Simulation summary

Compound  Case  Functional  Remark  log10 of the net rate per site in s⁻¹ at 250 °C, for this reaction in the absence of competing ones  log10 of the net rate per site in s⁻¹ at 400 °C, for this reaction in the absence of competing ones  log10 of the net rate per site in s⁻¹ at 550 °C, for this reaction in the absence of competing ones
amorphous MoO₃ surface bearing 4.1 OH groups per square nanometer, a model of the native oxide on Mo metal  reaction O-H* + MoO2Cl2 → O-MoO2Cl* + HCl at a full inhibitor layer of ethanol (bound by EtOH + OH* → C2H5O* + H2O; 3.4 per nm²), 1.46 nm² supercell, gas pressure 10 Pa  transition-state theory on rev-vdW-DF2//r²SCAN+rVV10  not checked against measurements; from a constrained structure, not a true saddle; one patch of a glass that a learned potential made; the separated products may be too high; with estimated vibrations  -3.3  -2.8  -2.4